First-principles data

crystal	case	functional	remark	net Mo growth per cycle (300 °C) [atoms/nm²]	net Mo growth per cycle (400 °C) [atoms/nm²]
thermal ALD of Mo on Mo(110) from Mo((CH3)3CN)2Cl2, then CH3CH(CH3)OH	doses: 10 Pa for 2 s then 100 Pa for 10 s, with 5 s purges	a mean-field microkinetic model on RPBE//rev-vdW-DF2 (worse than guessing on published processes)	this model missed its lab check; the model has no sink for the precursor's carbon, so any that stays limits growth; no growth of Mo, with solid Mo2C favoured; that may be false, as this functional puts deposition too far uphill	0.00	0.00